Crystal	Space group	System	Theory	Remark	Result
Mo	Im-3m	free-standing 1.73 nm thick (100) film, 11 atomic layers	PBEsol on rescaled r2SCAN geometries	not checked against measurements	E − E_bulk per atom at 0 K 0.397 eV per atom; surface excess energy based on nominal area at 0 K 3.57 J m⁻²
clean (100)-oriented TiN surface	-	reaction [C4H9S]* + Zr(NMe2)4 → NMe2* + [C4H9S]Zr(NMe2)3 (Zr(NMe2)4 = tetrakis(dimethylamido)zirconium) at a full inhibitor layer of butanethiol (bound by BuSH → C4H9S* + ½ H2; 5.6 per nm²), less one molecule per cell,, surface cell area 1.78 nm²	rev-vdW-DF2//r2SCAN+rVV10	not checked against measurements; a higher saddle may lie on the way; from a constrained structure, not a true saddle; the reference layer relaxed to a lower form	apparent barrier (transition state vs. separated reactants) 2.99 eV
As3≡Ga• dangling bond near the Al2O3/In0.5Ga0.5As(110) interface	-	1.1 Å into the In0.5Ga0.5As from interface 1, the upper (110) face of In0.5Ga0.5As against Al2O3, Fermi level at the VBM of In0.5Ga0.5As, against H2 molecules	HSE06	one site in one model; not checked against measurements	defect formation energy with the hydrogen-passivated site as the starting structure, charge +1 -0.36 eV; defect formation energy with the hydrogen-passivated site as the starting structure, charge 0 0.66 eV
hexagonal Ru	P63/mmc	platinum on the ruthenium sublattice at the γus configuration for (0001) slip by 1/3[1-100]	RPBE on r2SCAN geometries	not checked against measurements; the reference site may not be converged	segregation energy at the site closest to the fault plane (negative = bound) -0.328 eV
GeH2(OH)–SnH3 in an aqueous environment	-	reactant, before attack at the bond written as a dash	ωB97M-V/SMD//B3LYP-D4	-	Ge–Sn(leaving group) Wiberg bond index 0.94; net atomic charge of the germanium centre from intrinsic atomic orbitals 0.60 e; net atomic charge of the leaving Sn from IAO population analysis 0.57 e; HOMO level -9.300 eV; LUMO energy level (E_LUMO, potentially a diffuse state) 0.994 eV
gas-phase dissociative electron attachment e⁻ + WF5(OSiMe3) → WF4(OSiMe3)⁻ + F	-	-	PBE0-D3(BJ)//ωB97X-D3(BJ)	not checked against measurements; a ground state's spin is unsure	thermodynamic energy threshold E_thr at 0 K 3.35 eV
process HF + Si(NH2)3(CH2SiH3) → SiH3(CH3) + SiF(NH2)3 in the aqueous phase	-	purely implicit solvation in pure water, undissociated molecules at 1 M	r2SCAN-D4/SMD//B3LYP-D4	checked against only a few measurements; the continuum hydrates HF too weakly	reaction Gibbs energy ΔrG at 25 °C -152.6 kJ mol⁻¹
amorphous SiO2 with 4.1 OH per nm²	-	C atom (in C2H8NOSi; bonded to 3 H and N; one of 2 alike) of the adsorbed product of the step O-SiH(NMe2)2* + H2O → O-SiH(NMe2)(OH)* + HNMe2 (earlier: SiH(NMe2)3 binds at O-H and loses NMe2 as HNMe2), coverage 0.69 per nm²	r2SCAN ΔSCF on r2SCAN+rVV10 geometries	its lab check passed, but had no case like this; one small patch, and a learned potential made the glass; the surface is metastable, as it has a lower form; the product may have lower forms	C 1s core-level binding energy (CLBE, from the surface's pre-adsorption vacuum level, aligned to one measured peak) 291.32 eV
reaction in water with HCl and Sn(OH)3(OGa(OH)2(H2O)) as reactants and Ga(OH)3(H2O) and SnCl(OH)3 as products	-	purely implicit solvation in pure water, undissociated molecules at 1 M	r2SCAN-D4/SMD//B3LYP-D4	checked against only a few measurements	reaction Gibbs energy ΔrG at 25 °C -53.5 kJ mol⁻¹
wurtzite-structure GaN with 8.33% of its cation sites occupied by Sc	-	(0001) film, in-plane biaxial strain +2%, a single quasi-random Ga44Sc4N48 configuration	LDA	not checked against measurements	lattice constant a 3.244 Å; c 5.087 Å
bare Si(100) in the p(2×2) buckled-dimer reconstruction	-	surface Si atom (bonded to 3 Si, and to Br of the adsorbate; 0.3 Å below the adsorbate-free surface's top heavy atom) beside reacted HBr (split into Br (on Si) and H (on Si)), coverage 0.85 × 10¹⁴ cm⁻²	r2SCAN+rVV10	other products may be lower	lower end of the Si–Si bond-length range 2.36 Å; Si-Si bond length (max) 2.41 Å; bond length between surface Si and adsorbate Br 2.25 Å
corundum (Al2O3)	-	antimony on the aluminum site (Sb_Al), charge +1, spin 1/2, about C3 symmetry, nucleus: O with 4 Al at 1.84 to 2.00 Å, 4.2 Å from the atom with the most spin, mean of 3 alike	r2SCAN on HSE06 geometries	this charge is never the stable one; the sign means little, as η is near 1	e²qQ/h for ¹⁷O 2.01 MHz